{"compound": "LiFeCl4", "space_group": "I-4", "method": "r²SCAN", "lattice constant a [Å]": 5.529, "length of lattice vector c [Å]": 10.36}
{"compound": "NiAl12", "space_group": "Im-3", "method": "LDA", "N(E) within ~0.4 eV of EF [states/eV per atom]": 0.410}